rev-vdW-DF2 gives the Ru(C2H5)(CO)2 adsorbate on Ru(10-11) (remark: some starts fell apart, so it may be short-lived) a shortest Ru-Ru bond length at the adsorbate/surface interface of 2.55 Å, a d(C_ads–Ru_surf), shortest of 1.96 Å, a d(O_ads–Ru_surf), shortest of 2.20 Å, a longest intra-adsorbate Ru-C bond length of 2.51 Å, an internal C-C bond length of the adsorbate of 1.50 Å and a d(C–H) in the adsorbate of 1.15 Å.